CsCl-type RuSi(110) slab with one Ge-for-Ru substitution 4.2 Å below its Ru/Si-terminated surface / RPBE on rescaled rev-vdW-DF2 geometries (remark: the same calculation in rev-vdW-DF2 missed its lab check on pure metals) / substitutional formation energy E_form (Ge supplied by solid germanium, Ru removed to solid ruthenium): 4.03 eV
the aqueous cleavage of the Ge-Si bond of Ge(SiH3)(OH)2-SiH3 (a cluster model of SiGe) by HF2⁻, 3 further explicit waters, etchant at 1 mol/L, associative path / ωB97M-V/SMD//B3LYP-D4 (remark: this method missed its lab check; ωB97M-V's barriers for Ge and SiGe are far above those from measured etch rates) / Gibbs free energy of activation ΔG‡ at 25 °C for the greatest climb from the reactants or any previously reached minimum: 131.7 kJ/mol / log10 of the reaction rate per bond in 1/s from the Eyring equation at 25 °C with 1 M etchant: -10.3 / log k_2 (Eyring, per bond, k_2 in M⁻¹ s⁻¹, 25 °C, infinite dilution): -10.3
amorphous oxide with a metal composition of In:Ga:Zn = 2:1:1, O atom (bonded to 2 In and 1 Ga at 1.94 to 2.22 Å), quenched, defect-free, sample ID 6 / r2SCAN (remark: such values missed their lab check; a learned potential made the glass) / NQCC C_Q for ¹⁷O: 2.92 MHz / quadrupolar asymmetry parameter η_Q: 0.76
complex of one oxygen vacancy and 2 hydrogen atoms near the a-SiO₂/a-InGaZnO₄ interface, 5.6 Å into the a-SiO₂ from interface 1 / r2SCAN (remark: one site in one model; shallow levels aren't counted; the passivant doesn't stay bonded at the defect; includes a wider rearrangement of the stack) / q for E_VBM ≤ E_F ≤ E_CBM in a-InGaZnO₄: 4 e